orthorhombic HfZn2Al3 (space group Cmmm) / DFT (r2SCAN) / unscreened Drude plasma energy 5.00 eV / minimum unscreened ħω_p over polarizations 4.57 eV / lowest plasmon energy 15.99 eV / opaque-surface solar absorptance α_sol 39 % / luminous transmittance T_lum for a 10 nm thin film 12 % / width of the hyperbolic frequency range 0.00 eV
monoclinic C6H4BO2Br (space group C2/c) / r2SCAN+rVV10 / conduction-band effective mass 1.80 mₑ
AcCuTeO6 (space group P312) / DFT (r2SCAN) / conduction-band density-of-states effective mass 11 mₑ / electron effective density of states (Nc) at 300 K 9e+20 cm^-3 / separation between the lowest conduction band and the next one of the same spin 0.07 eV / mh 7.2 mₑ / m*_DOS,h 12 mₑ / hole effective density of states (Nv) at 300 K 1.1e+21 cm^-3
orthorhombic Ba(OCN)I (space group Pnma) / DFT (r2SCAN) / theoretical direct band gap 5.10 eV / theoretical band gap with SOC 4.80 eV
cubic Ba2IrPdZn6 (space group Fm-3m) / DFT (r2SCAN) / DOS at EF 0.22 per eV per atom
Ba3SrF8 (space group I4/mmm) / DFT (r2SCAN) / conduction-band effective mass 0.59 mₑ
orthorhombic CaHfNi2Al4 (space group Amm2) / DFT (r2SCAN) / Hf quadrupolar coupling constant CQ (absolute value) 1881 MHz / highest zero-field quadrupole resonance frequency of the Hf nuclei 387 MHz
orthorhombic SrGdCuSe2S (space group Cmcm) / DFT (r2SCAN) / n(Gd 5d) per atom summed over filled states 2.0 / n(Gd 4f) per atom summed over filled states 7.1 / centroid of the occupied Gd 4f PDOS (E_VBM = 0) -4.82 eV / n(Cu 3d) per atom summed over filled states 9.7 / centroid of the occupied Cu 3d PDOS (E_VBM = 0) -1.83 eV / n(Se 4p) per atom summed over filled states 4.9